Calculated properties

Task: estimate the PBEsol result for cubic V6GaPt (Pm-3).
Answer: formation enthalpy -0.35 eV atom⁻¹

Q: What does LDA (VWN) give for tetragonal SbPTe (P4/nmm) (remark: doubtful)?
A: The electronic density of states near the Fermi level (within about 0.2 eV) is 0.598 states/eV per atom.

Q: What does PBEsol give for Co6LiZnGa4 (I4/mmm) (+0.5% biaxial strain in the (100) plane)?
A: The volume per atom is 11.3 A^3/atom.

Task: estimate the rVV10 result for trigonal Hf4ZrS8Te2 (P3m1).
Answer: bulk modulus B 36 GPa

Q: What does rVV10 give for orthorhombic CH4P2S (P21212) (at a pressure of 0.5 GPa)?
A: The computed band gap E_g is 0.78 eV.

Task: estimate the r2SCAN result for orthorhombic PdGe2 (Cmce).
Answer: a 11.62 angstrom, cell parameter along the b axis 6.004 angstrom, unit-cell parameter c 5.981 angstrom, mass per unit volume 8.015 g/cc, mean NN distance 2.580 angstrom and shortest Ge nearest-neighbour distance 2.541 angstrom

As measured, SiC (α, wurtzite, P63mc) has an electron mass of 0.6 m_e.
Q: What does r2SCAN give for 27R-SiC (R3m)?
A: The conduction-band effective mass is 0.39 mₑ.

Q: What does r2SCAN give for monoclinic Pb3CdSeTe3 (Cm) (at a pressure of 4 GPa)?
A: The volume per atom is 29.5 A^3/atom.